Calculated properties

Y$_3$CuO$_6$ (space group #2) by BLYP → m$_e$* 2.02 mₑ
Ir$_2$RhZn (space group #25) by DFT-PBEsol → ν$_H$ 0.313, longitudinal wave velocity of the polycrystalline aggregate 5.113 km s⁻¹, v$_t$ (polycrystal) 2.670 km s⁻¹, θ$_D$ from the mean sound velocity 371.4 K